## Ru5Pt3Ag2 (Cmmm), +1.5% uniaxial strain along [100]
CHGNet 0.3.0 (machine-learned potential) results
energy relative to the unstrained cell: 0.526 meV/atom
uniaxial stress, positive in tension: 0.753 GPa